DFT results

formula  symmetry  case  method  result
GaAs  -  (110) surface slab, thickness ≈ 10 Å, Sb substituted for the outermost As  HSE06@PBE  IP 4.8 eV
Sn3GeS5Se3  P1  -  GGA-PBEsol  ρ 4.888 g/cc; mean distance to the closest neighbouring atom 2.526 Å; lattice parameter a 7.229 Å; unit cell dimension b 7.282 Å; lattice parameter c 7.350 Å; mean nearest-neighbour (NN) distance of tin for a coordination number of 6 2.615 Å
MgAgSb  F-43m, No. 216  (110) face, film thickness 6.9 Å  MACE-MPA-0 (machine-learned potential)  surface energy 0.6 J m-2
SbNbS4  P-6m2, No. 187  -  PBE+D3(BJ)  lattice parameter a 3.420 Å; lattice parameter c 11.98 Å